{"compound": "Zn4SSeTe2", "space_group": "Pmm2", "method": "MACE-MPA-0 (machine-learned potential)", "ΔHf [eV per atom]": -0.59}
{"compound": "TiTaRu2", "space_group": "P4/mmm", "method": "PBEsol", "volume [Å^3/atom]": 14.8}
{"compound": "CaEu", "space_group": "P-6m2", "method": "r2SCAN", "average vF [10⁵ m/s]": 3.225, "largest local spin magnetic moment μ_spin [μ_B]": 7.427}
{"compound": "VTaC2", "space_group": "R-3m", "system": "titanium-for-tantalum substitution (Ti_Ta), substitution level 1/7", "method": "PBE", "ΔE_sub [eV]": -0.84}
{"compound": "YAuGe", "space_group": "P63mc", "system": "(11-20) surface, 6.7 Å film", "method": "r2SCAN", "D(E) averaged from about 0.2 eV below to about 0.2 eV above EF [states/eV per atom]": 0.503}
{"compound": "ordered InP0.5As0.5", "space_group": "P-4m2", "method": "SevenNet-0 (machine-learned potential)", "elastic stiffness c44 [GPa]": 24.60, "VRH Poisson's ratio": 0.308, "longitudinal sound velocity vl (polycrystalline) [km s⁻¹]": 3.983, "shear sound speed (polycrystalline) [km s⁻¹]": 2.098, "Debye temperature from elastic constants [K]": 230.7}
{"compound": "CuSe2", "space_group": "Pnnm", "method": "PBE", "D(E) averaged from about 0.4 eV below to about 0.4 eV above EF [states/eV per atom]": 0.492}
{"compound": "HfTaS2Te2", "space_group": "P2/m", "method": "PBE+D3(BJ)", "volume [Å^3/atom]": 23.4}
{"compound": "BaScGa8", "space_group": "C2/m", "system": "(010) surface, 6.9 Å film", "method": "PBEsol", "remark": "doubtful", "D(E) averaged from about 0.2 eV below to about 0.2 eV above EF [states/eV per atom]": 0.456}
{"compound": "w-BN", "system": "silicon-for-nitrogen substitution (Si_N), substitution level 1/18", "method": "SevenNet-l3i5 (machine-learned potential)", "ΔE_sub [eV]": 7.87}
{"compound": "InGaN2", "space_group": "Cm", "method": "PBEsol", "a [Å]": 12.33, "b [Å]": 3.347, "c-axis length [Å]": 5.840, "ρ [g cm⁻³]": 6.621, "nearest-neighbor distance averaged over all atoms [Å]": 1.999, "lattice angle β of the conventional cell [degrees]": 117.8}
{"compound": "GaAlNP", "space_group": "R3m", "system": "(11-20) surface, 5.2 Å film", "method": "PBE+D4", "remark": "doubtful: it includes the strain energy of another functional's geometry", "surface energy γ [J/m²]": 0.98}
{"compound": "RuPt", "space_group": "P-6m2", "system": "(11-20)-oriented surface, 5.5 Å thick film", "method": "PBEsol", "surface energy γ [J/m²]": 2.76}
{"compound": "HfSn3Ge2Si2O16", "space_group": "P1", "method": "HSE06@PBE", "calculated band gap [eV]": 4.79}
{"compound": "MgCd3Te4", "space_group": "R3m", "system": "(11-20) surface, 9.2 Å film", "method": "PET-OMat-S (machine-learned potential)", "surface energy γ [J/m²]": 0.21}
{"compound": "Li3AgMg2C4O12", "space_group": "P1", "method": "r²SCAN+rVV10", "remark": "doubtful", "hole effective mass mh* harmonically averaged over directions [m_0]": 7.359}